First-principles data

VIrPd (space group P6<sub>3</sub>/mmc, No. 194) was studied in SevenNet-0 (machine-learned potential), where its c<sub>11</sub> equals 218.5 GPa, its c<sub>12</sub> equals 282.0 GPa, its c<sub>13</sub> equals 134.7 GPa, its c<sub>33</sub> equals 412.3 GPa and its c<sub>44</sub> equals 18.12 GPa. Rb2CsIrO6 (space group Fm-3m) was studied in SevenNet-0 (machine-learned potential) (remark: doubtful: the cell is unstable against strain in DFT), where its c<sub>11</sub> equals 57.21 GPa, its c<sub>12</sub> equals 9.74 GPa and its c<sub>44</sub> equals -22.47 GPa. Zn<sub>2</sub>Sb (space group P6<sub>3</sub>/mmc, No. 194) was studied in GGA-PBEsol (remark: doubtful: the cell is unstable against strain in DFT), where its c<sub>11</sub> equals 39.21 GPa, its c<sub>12</sub> equals 122.7 GPa, its c<sub>13</sub> equals 47.01 GPa, its c<sub>33</sub> equals 85.83 GPa and its c<sub>44</sub> equals 8.36 GPa. Within PET-MAD-S 1.6 (machine-learned potential), bismuth antimonate (BiSbO<sub>4</sub>) (space group I4<sub>1</sub>/a, No. 88) (remark: doubtful: the cell is unstable against strain in DFT) is found to have a c<sub>11</sub> of 202.9 GPa, a c<sub>12</sub> of 137.1 GPa, a c<sub>13</sub> of 78.94 GPa, a c<sub>33</sub> of 172.2 GPa and a c<sub>44</sub> of 29.05 GPa. ZrMo<sub>2</sub>Se<sub>8</sub> (space group P-3m1, No. 164) was studied in rVV10 (remark: doubtful: the cell is unstable against strain in DFT), where its c<sub>11</sub> equals 9.65 GPa, its c<sub>12</sub> equals 98.01 GPa, its c<sub>13</sub> equals 19.08 GPa, its c<sub>33</sub> equals 23.98 GPa and its c<sub>44</sub> equals -30.38 GPa. Within GGA-PBEsol, LiSrIrH<sub>6</sub> (space group F-43m, No. 216) is found to have a c<sub>11</sub> of 79.26 GPa, a c<sub>12</sub> of 25.47 GPa and a c<sub>44</sub> of -1.24 GPa. Within MACE-MPA-0 (machine-learned potential), Cd<sub>3</sub>SnSe<sub>4</sub> (space group I-42m, No. 121) (remark: doubtful: the cell is unstable against strain in DFT) is found to have a c<sub>11</sub> of 41.55 GPa, a c<sub>12</sub> of 32.81 GPa, a c<sub>13</sub> of 32.42 GPa, a c<sub>33</sub> of 40.19 GPa and a c<sub>44</sub> of -4.76 GPa. CsLi2Sb (space group Fm-3m) was studied in SevenNet-l3i5 (machine-learned potential) (remark: doubtful: the cell is unstable against strain in DFT), where its c<sub>11</sub> equals 48.10 GPa, its c<sub>12</sub> equals 12.99 GPa and its c<sub>44</sub> equals -39.83 GPa.